DFT results

With r²SCAN, we obtain for NaInSeS (R3m) an electronic contribution to the dielectric constant from r2SCAN of 5.93.
Calculations on NaMgPdAgBiSb (R3m) with r2SCAN+rVV10 (remark: with spin-orbit coupling) yield a decomposition energy ΔE_d (compound minus competing phases) of 131 meV atom⁻¹.
Calculations on CuCdBeAlTe4 (I-4) with r2SCAN+rVV10 yield a volume per atom of 27.4 Å³ per atom.
Calculations on FeCoSi2(10-17) (R3) with r²SCAN yield a surface energy of 2.37 J/m².
Calculations on 2H-WS2 (P63/mmc) with rev-vdW-DF2 yield a ρ of 7.61 g/cm³ and a decomposition energy ΔE_d (compound minus competing phases) of -893 meV atom⁻¹. In experiments on it, the density is 7.5 g/cm³ (hexagonal, 298 K).
Calculations on VW3(331) (Fm-3m) with r²SCAN yield a surface energy of 3.68 J/m².
Calculations on BaLa4Si3O13 (P21/m) with HSE06 yield a lattice contribution to the a-axis thermal conductivity at 300 K (HSE06 + BTE) of 1.45 W m⁻¹ K⁻¹, a lattice thermal conductivity along the b axis at 300 K from the Boltzmann transport equation with HSE06 of 1.61 W m⁻¹ K⁻¹, a c-axis lattice thermal conductivity at 300 K from the Boltzmann transport equation with HSE06 of 1.56 W m⁻¹ K⁻¹, a Λ_50 at 300 K (phonon BTE, HSE06) of 18.4 nm, a HSE06-BTE average κ_lat at 300 K with no isotope scattering of 1.52 W m⁻¹ K⁻¹ and a four-phonon scattering rate normalized to the total rate for heat-carrying phonons at 300 K (BTE at the HSE06 level) of 17.2 %.
Calculations on Mg3Te2Se (Cc) with HSEsol yield a computed min. direct gap of 3.13 eV, a computed electronic band gap E_g with SOC included of 2.90 eV, a ρ of 3.70 g/cm³ and a decomposition energy ΔE_d (compound minus competing phases) of 20 meV atom⁻¹.